Calculated properties

Within r²SCAN+rVV10, Sc<sub>2</sub>WTe<sub>5</sub> (P-1) is found to have an energy relative to competing phases of 31 meV per atom and a cohesive energy per atom of 4.58 eV atom⁻¹.